Simulation summary

clean amorphous HfO2 surface, etch step *Hf + *OH + HCl(g) → *Hf-Cl + H2O(g) (HCl turning OH into H2O; once the site has reacted with 1 HCl), 1.19 nm² cell by RPBE//r²SCAN+rVV10 (remark: not checked against measurements; one patch of a glass that a learned potential made) → pre-reaction adsorption energy, negative for a bound state 0.15 eV, net reaction energy including product desorption, relative to the separated reactants 0.14 eV, reaction energy from the separated reactants to the adsorbed products, before desorption 0.16 eV, E_des of the gaseous product -0.01 eV
bare GaP (001) slab with a mixed-dimer 2×4 reconstruction, reaction AsH3(g) → AsH2* + H* (dissociative adsorption; AsH2 goes to the Ga atom and H to the P atom) at the two atoms of one dimer (bare Ga and bare P), 2.36 nm² cell by ωB97M-V//r²SCAN+rVV10 (remark: not checked against measurements) → adsorption energy prior to reaction, negative for binding -0.52 eV, reaction energy from separated reactants to product -1.12 eV
Cl-terminated Ge(111), reaction PH3(g) + Cl* → PH2* + HCl(g) (exchange with a surface group; the two bonds swap partners) at a surface Ge atom, 1.25 nm² cell by HSE06-D3(BJ)//r²SCAN+rVV10 with a CCSD(T) cluster correction (remark: not checked against measurements) → adsorption energy prior to reaction, negative for binding -0.15 eV, overall reaction energy, from separated reactants to separated products 0.03 eV, reaction energy from separated reactants to adsorbed products, before desorption -0.12 eV, product desorption energy 0.15 eV
adsorbate-free AlN(10-10), reaction HfCl4 → HfCl3* + Cl* (dissociative adsorption), 0.93 nm² cell by r²SCAN+rVV10 (remark: not checked against measurements) → adsorption energy prior to reaction, negative for binding -5.15 eV